{"formula": "Pb₃MgZnSn₃S₈", "sg": "Cm", "xc": "DFT (LDA)", "remark": "doubtful: it includes the strain energy of another functional's geometry", "enthalpy of mixing ΔH_mix from the Cm end members Pb₃Mg₂Sn₃S₈ and Pb₃Zn₂Sn₃S₈ [meV per atom]": 14.17}